r²SCAN predicts that ZrTi3 (Pmmn) has a net magnetic moment μ of 0.00 μ_B/atom.
r²SCAN predicts that Al3 Mn1 Ru1 (I4mm) has a net magnetic moment μ of 0.00 μ_B/atom.